## AlHF2 on Pt(111)
detailed balance with unit sticking on optB88-vdW//rev-vdW-DF2 results
remark: the same calculation in rev-vdW-DF2 missed its lab check on binding energies
common logarithm of the desorption rate coefficient k_des in s⁻¹ at 200 °C: 6.0
common logarithm of the desorption rate coefficient k_des in s⁻¹ at 300 °C: 7.7
common logarithm of the desorption rate coefficient k_des in s⁻¹ at 400 °C: 8.8

## Al/Ru-terminated RuAl(110) with adsorbed AlH(CH3)2
detailed balance with unit sticking on rev-vdW-DF2 results
remark: this method missed its lab check on binding energies; some starts fell apart, so it may be short-lived
common logarithm of the desorption rate coefficient k_des in s⁻¹ at 200 °C: -11.5
common logarithm of the desorption rate coefficient k_des in s⁻¹ at 300 °C: -6.5
common logarithm of the desorption rate coefficient k_des in s⁻¹ at 400 °C: -3.0

## HCN adsorbed on Al/Cu-terminated θ-CuAl2(101)
detailed balance with unit sticking on rev-vdW-DF2 results
remark: this method missed its lab check on binding energies
common logarithm of the desorption rate coefficient k_des in s⁻¹ at 200 °C: 1.6
common logarithm of the desorption rate coefficient k_des in s⁻¹ at 300 °C: 4.3
common logarithm of the desorption rate coefficient k_des in s⁻¹ at 400 °C: 6.2

## cyclo[CH2CH2CH2CH2CHCH] adsorbed on Si/Ti-terminated Ti5Si3(0001)
detailed balance with unit sticking on optB88-vdW//rev-vdW-DF2 results
remark: the same calculation in rev-vdW-DF2 missed its lab check on binding energies; the program warned about an electronic state
common logarithm of the desorption rate coefficient k_des in s⁻¹ at 200 °C: -0.5
common logarithm of the desorption rate coefficient k_des in s⁻¹ at 300 °C: 2.7
common logarithm of the desorption rate coefficient k_des in s⁻¹ at 400 °C: 5.0